Calculated properties

| Compound | Case | Functional | Remark | A$_{iso}$(⁶⁷Zn) [MHz] | ⁶⁷Zn hyperfine coupling A$_{xx}$ (smallest-magnitude principal value) [MHz] | ⁶⁷Zn hyperfine coupling A$_{yy}$ (intermediate-magnitude principal value) [MHz] | Largest-magnitude principal value of the ⁶⁷Zn hyperfine tensor [MHz] |
|---|---|---|---|---|---|---|---|
| amorphous InGaZnO4 | Zn atom (neighbours O at 1.99, 2.04, 2.04, 2.10 and 2.25 Å; nearest metal Zn at 2.83 Å; 3.84 Å from the defect) at an O vacancy (charge +1; the missing O was bonded to 1 In, 1 Ga and 2 Zn; nearest metals Zn at 1.6 Å, Ga at 1.9 Å, Zn at 2.3 Å, In at 3.0 Å and Ga at 3.2 Å) | LAK on r²SCAN geometries | not checked against measurements; a learned potential made the glass; the structure isn't a minimum in HSE06; the isotropic part lacks core polarization; this form is never the stable one in HSE06 | 12.1 | 11.5 | 11.8 | 12.9 |
| a-GaZnO (Ga:Zn = 1:5) | Zn atom (neighbours O at 1.98, 2.03, 2.06 and 2.08 Å; H at 1.80 Å; nearest metal Zn at 2.86 Å; 1.8 Å from the defect) at interstitial H (charge 0; as H on metal; nearest metals Zn at 1.7 Å, Zn at 1.8 Å, Zn at 3.0 Å, Zn at 3.2 Å and Zn at 3.3 Å) | LAK on r²SCAN geometries | a learned potential made the glass; the isotropic part lacks core polarization; this form is never the stable one in HSE06 | -36.5 | -22.9 | -37.9 | -48.6 |